{"formula": "Sr2ZrTiO6", "sg": "I4/m", "case": "Ca substituting for Sr, 1 in 6", "xc": "r2SCAN", "unit cell dimension a [angstrom]": 5.627, "c [angstrom]": 8.105, "average nearest-neighbor distance at the 12-coordinate dopant site [angstrom]": 2.819, "change in average atomic volume [%]": -0.949}
{"formula": "cubic RbW2O6", "sg": "Fd-3m, No. 227", "xc": "LDA", "V/N [A^3/atom]": 15.0}
{"formula": "gamma-HMnO2", "sg": "P21/c", "case": "F substituting for O (3-fold site), 1 in 16", "xc": "LDA", "remark": "doubtful", "net magnetic moment of the simulation cell (spin only) [μB]": 0.110, "largest on-site spin moment [μB]": 4.190}
{"formula": "monoclinic Bi3SbTe6", "sg": "Cm, No. 8", "case": "sheet, thickness 1 layer", "xc": "HSE06", "electron affinity χ [eV]": 4.19}